DFT results

We ran r2SCAN+D3(BJ) on the Al_{Ga} defect (site 2 of 8) in ordered GaP₀.₆₂₅As₀.₃₇₅ [No. 156] (1 in 24) and found that its substitution energy E_sub is -0.41 eV.

When the (101) Rh₅Zn surface [No. 123] (7.8 Å film) is calculated with SevenNet-0 (machine-learned potential), the γ_surf is 1.89 J/m².

We ran HSE06 on In₃Ga₃As₂Sb₄ [No. 21] and found that its density of states within about 0.4 eV of the Fermi energy is 0.340 states/eV per atom.

We ran HISS on the (110) surface of Mo4Cr [I4/m] (14.6 Å film) and found that its computed energy band gap is 0.00 eV.

We ran LDA on Sr₂PdAuZn₂ [No. 26] and found that its density of states within about 0.4 eV of the Fermi energy is 0.495 states/eV per atom.

We ran PBEsol on the Si_{Ga} defect in CsGaSe₂ [No. 15] (1 in 8) and found that its substitution energy E_sub is 1.57 eV.

When the S_{B} defect in CuAl2-type dichromium boride (1 in 8) is calculated with r2SCAN, the density of states within about 0.4 eV of the Fermi energy is 0.782 states/eV per atom.

We ran r2SCAN+rVV10 on SrSc₂FeO₆ [No. 148] and found that its density of states within about 0.4 eV of the Fermi energy is 0.276 states/eV per atom, its spin polarization near the Fermi level is 99.74 % and its largest atomic spin magnetic moment is 3.425 Bohr magnetons.

We ran LDA on a neutral Zn vacancy (site 4 of 4) in Mg4Zn4S7Se [Pm] (32-atom cell, from the pure elements) (remark: doubtful: it includes the strain energy of another functional's geometry) and found that its defect formation enthalpy ΔH_f is 4.32 eV.

When the (101) manganese aluminum surface [No. 123] (10.7 Å film) is calculated with PET-OMat-S (machine-learned potential), the γ_surf is 1.67 J/m².

When the (110) surface of SnPo [F-43m] (7.6 Å film) is calculated with mTASK, the computed energy band gap is 0.95 eV.

When the (110) ordered In₀.₆Ga₀.₄Te surface [No. 139] (12.1 Å film) is calculated with PBEsol, the E_vac − E_F is 4.46 eV.

We ran TASK on the (110) W₈Cr surface [No. 139] (13.2 Å film) and found that its density of states within about 0.2 eV of the Fermi energy is 0.575 states/eV per atom.

When the (010) surface of Cd3O2S [Cc] (5.7 Å film) is calculated with HSE06, the E_vac − E_CBM is 4.23 eV.

We ran HISS on the (10-10) CsInBr₃ surface [No. 148] (4.7 Å film) and found that its computed minimum vertical band gap is 2.977 eV.

We ran r2SCAN+SOC on the Ge_{C} defect in Si₅C [No. 115] (1 in 8) and found that its substitution energy E_sub is -0.46 eV.